DFT results

When SrPdAl6 (space group P4/mmm) is calculated with DFT (r2SCAN), the mass density is 3.70 g/cm3, the energy above the lowest-energy combination of other phases is -4 meV atom⁻¹, the cohesive energy is 3.86 eV atom⁻¹ and the N(EF) is 0.24 per eV per atom.

When La3CdO (space group Imma, orthorhombic) is calculated with r²SCAN+rVV10, the mass density is 7.00 g/cm3, the energy above the lowest-energy combination of other phases is -34 meV atom⁻¹, the cohesive energy is 4.82 eV atom⁻¹ and the N(EF) is 0.59 per eV per atom.

We ran r²SCAN+rVV10 on GeSbTe2Se (space group Cmc21, orthorhombic) and found that its mass density is 6.02 g/cm3, its energy above the lowest-energy combination of other phases is 61 meV atom⁻¹, its cohesive energy is 3.02 eV atom⁻¹ and its N(EF) is 0.24 per eV per atom.

When PdIn7As8S32 (space group C2, monoclinic) is calculated with r²SCAN+rVV10, the mass density is 3.50 g/cm3, the energy above the lowest-energy combination of other phases is 116 meV atom⁻¹ and the cohesive energy is 3.30 eV atom⁻¹.

When TiV8W3 (space group P3m1, trigonal) is calculated with DFT (r2SCAN), the mass density is 9.82 g/cm3, the energy above the lowest-energy combination of other phases is 7 meV atom⁻¹, the cohesive energy is 5.54 eV atom⁻¹ and the N(EF) is 0.53 per eV per atom.

We ran r²SCAN+rVV10 on HfSb (space group P213) and found that its mass density is 11.42 g/cm3, its cohesive energy is 5.39 eV atom⁻¹ and its N(EF) is 0.39 per eV per atom.

When La2MgPdO6 (space group P21/c, monoclinic) is calculated with r²SCAN+rVV10, the mass density is 6.86 g/cm3, the energy above the lowest-energy combination of other phases is -84 meV atom⁻¹ and the cohesive energy is 5.95 eV atom⁻¹.

When Pd3Hg (space group I4/mmm, tetragonal) is calculated with DFT (r2SCAN), the mass density is 13.39 g/cm3, the energy above the lowest-energy combination of other phases is -17 meV atom⁻¹, the cohesive energy is 3.36 eV atom⁻¹ and the N(EF) is 0.56 per eV per atom.